Calculated properties

A (11-20) slab of 2H-GaSb (film 10.7 angstroms in thickness) was studied in r2SCAN, where its electron affinity equals 3.8 eV. Experimentally, GaSb (zinc blende, F-43m) has an electron affinity of 4.06 eV.

A (10-10) slab of Cs5RbCl6 (P-3m1, no. 164) (film 12.6 angstroms in thickness) was studied in HSE06@PBE, where its electron affinity equals 1.9 eV.

Within LDA, a (001) slab of TiGeO4 (I41/a, no. 88) (film 5.1 angstroms in thickness) is found to have an electron affinity of 4.8 eV.

The (010) surface of InScAl2O6 (P21/c) (10.3 Å film) was studied in r2SCAN+rVV10, where its electron affinity equals 3.6 eV.

The (11-20) surface of In2CTe (R3m) (7.9 Å film) was studied in PBE, where its electron affinity equals 4.0 eV.

A (010) slab of Al2AsN (Cm, no. 8) (film 7.1 angstroms in thickness) was studied in PBEsol, where its electron affinity equals 3.9 eV.

Within LDA, the (001) surface of TiGe2O6 (C2) (17.3 Å film) is found to have an electron affinity of 5.0 eV.

Within PBE+D3(BJ), a free-standing 2D crystal of BiSbSTe2 (R3m, no. 160) (thickness of 2 layers) (remark: doubtful) is found to have an electron affinity of 5.4 eV.

The (110) surface of zinc-blende CuCl (F-43m) (13.1 Å film) was studied in PBEsol, where its electron affinity equals 4.2 eV.

A free-standing 2D crystal of Hf2SnS6 (C2/m, no. 12) (thickness of 2 layers) was studied in HSE06@PBE, where its electron affinity equals 5.3 eV.

Within r2SCAN+rVV10, a (0001) slab of rhombohedral In2O3 (film 9.8 angstroms in thickness) is found to have an electron affinity of 4.7 eV. Experiment gives In2O3 (Ia-3) an electron affinity of 4.45 eV.

A (10-10) film of AlN (about 14 Å thick, with Ga for the outermost Al) was studied in PBE, where its electron affinity equals 3.4 eV.

Within r2SCAN+D3(BJ), a free-standing 2D crystal of ordered MoS1.25Se0.25Te0.5 (Cm, no. 8) (1-layer) (remark: doubtful) is found to have an electron affinity of 3.7 eV.

Within revPBE+D3(BJ), a (110) slab of zincblende AlP (film 11.7 angstroms in thickness) is found to have an electron affinity of 4.3 eV.

Within PBE0@PBE, a (10-10) slab of wurtzite CdTe (P63mc, no. 186) (film 16.1 angstroms in thickness) is found to have an electron affinity of 3.7 eV. Experimentally, CdTe (cubic, F-43m) has an electron affinity of 4.28 eV.

A (110) slab of AlSb (film 6.6 angstroms in thickness) was studied in PBEsol, where its electron affinity equals 4.9 eV. When the (110) surface of AlSb (F-43m) is measured, the electron affinity is 3.65 eV (single crystal, (110) face, photoelectric threshold minus gap).

A (11-20) slab of CdHgZnS3 (P3m1, no. 156) (film 4.1 angstroms in thickness) was studied in HSE06@PBE, where its electron affinity equals 3.8 eV.

A free-standing 2D crystal of α-SnO (thickness of 4 layers) was studied in LDA, where its electron affinity equals 4.4 eV. As measured, SnO (P4/nmm) has an electron affinity of 3.8 eV (printed film about 4 nm thick, UPS).

The (010) surface of orthorhombic ZnSb (Pbca) (11.7 Å film) was studied in PBE, where its electron affinity equals 4.0 eV.

Within LDA, a sheet of Hf4Se3S5 (Cm) (1 layer) is found to have an electron affinity of 5.4 eV.

Within LDA, a free-standing 2D crystal of CrSiTe3 (R-3, no. 148) (1-layer) is found to have an electron affinity of 4.7 eV.

A free-standing 2D crystal of GeAsSe was studied in HSE06, where its electron affinity equals 3.4 eV.

A (110) slab of Ca3BN3 (P4/mmm, no. 123) (film 12.5 angstroms in thickness) was studied in HSE06@PBE, where its electron affinity equals 1.7 eV.

A (100) slab of tetragonal GeO2 (film 6.6 angstroms in thickness) was studied in r2SCAN, where its electron affinity equals 5.7 eV.